First-principles data

| Compound | Space group | Method | Remark | Result |
|---|---|---|---|---|
| monoclinic KAgF5 | #12 | r2SCAN meta-GGA | - | number of electrons in occupied 3p states per K atom 6.0; centroid of the occupied K 3p PDOS (E_F = 0) -10.04 eV; number of electrons in occupied 4d states per Ag atom 8.6; centroid of the occupied Ag 4d PDOS (E_F = 0) -4.95 eV; number of electrons in occupied 2p states per F atom 5.5; centroid of the occupied F 2p PDOS (E_F = 0) -2.46 eV |
| Sc5Mg2RhPt2 | P4/mbm | r2SCAN meta-GGA | - | unscreened intraband plasma energy 2.53 eV; smallest principal Drude plasma energy ħω_p 2.12 eV; lowest bulk plasmon energy 12.05 eV; localized surface plasmon resonance quality factor −ε_1/ε_2 at 633 nm 0.13; solar-weighted absorptance of an optically thick sample 42 %; luminous transmittance of a 10 nm thick film 28 % |
| monoclinic BaMg3Ga | #11 | r2SCAN meta-GGA | - | CIELAB lightness 84; a* 0.00; yellowness (b*) -3; colour coordinate C* (CIELAB) 3 |
| tetragonal HoCu2Ge2 | #139 | r2SCAN meta-GGA | 4f levels left out | calculated energy gap 0.00 eV |
| monoclinic KSrVSe4 | #11 | r²SCAN+rVV10 | - | absolute value of eQV_zz/h at the strontium nucleus 26.3 MHz; max. NQR freq. (Sr) 4.20 MHz; V_zz(V) -1.42 ×10²¹ V/m²; asymmetry parameter of the electric field gradient at V 0.72; absolute value of eQV_zz/h at the vanadium nucleus 1.78 MHz; max. NQR freq. (V) 0.360 MHz |
| rhombohedral SrNi6Al12 | #166 | r2SCAN meta-GGA | - | number of electrons in occupied 3d states per Ni atom 8.9; centroid of the occupied Ni 3d PDOS (E_F = 0) -2.76 eV; number of electrons in occupied 3p states per Al atom 2.3; centroid of the occupied Al 3p PDOS (E_F = 0) -4.05 eV |
| monoclinic BaSr2F8 | #8 | r2SCAN meta-GGA | - | total magnetic moment per atom 0.18 μ_B/atom |
| Ba3MgZn3 | Cmcm | r2SCAN meta-GGA | - | Mg–Zn nearest-neighbor distance 2.81 Å; smallest zinc–zinc separation d_min 2.83 Å; Ba–Zn nearest-neighbor distance 3.39 Å |
| rhombohedral La8As3Se5 | #166 | r²SCAN+rVV10 | - | ρλ along the worst axis 21.3 ×10⁻¹⁶ Ω m² |
| orthorhombic NiCo3O8 | #36 | r²SCAN+U shifted to the HSE06 gap | - | static refractive index n(0) 3.13; electronic part of the relative permittivity (ε_el) 9.82; n at 589 nm 4.16; birefringence Δn at long wavelengths 0.047; birefringence at 589 nm 0.595; optical absorption edge at 1 μm⁻¹ (direct transitions only) 2.04 eV |
| monoclinic Pd8ZnBi2 | #12 | r2SCAN meta-GGA | - | ω_p 3.91 eV; square root of the mean-square Fermi velocity 4.81 ×10⁵ m/s; figure of merit ρ_0λ 16.5 ×10⁻¹⁶ Ω m²; smallest intraband plasma frequency 3.55 eV; maximum plasma frequency 4.16 eV; resistivity × MFP along the best axis 15.1 ×10⁻¹⁶ Ω m² |
| CdCl2-type MgCl2 | - | r²SCAN+rVV10 | - | 11 component of the elastic stiffness tensor in Voigt notation 77.2 GPa; 12 component of the elastic stiffness tensor in Voigt notation 19.3 GPa; 13 component of the elastic stiffness tensor in Voigt notation 7.9 GPa; 33 component of the elastic stiffness tensor in Voigt notation 25.2 GPa; 44 component of the elastic stiffness tensor in Voigt notation 5.9 GPa; 14 component of the elastic stiffness tensor in Voigt notation -1.7 GPa |